Simulation summary

| formula | case | theory | theoretical band-gap energy [eV] |
|---|---|---|---|
| GaNiSc2 | (110) slab, roughly 9 angstroms thick, using the ordered phase's crystallographic axes, outermost nickel atoms replaced by copper | HISS | 0.00 |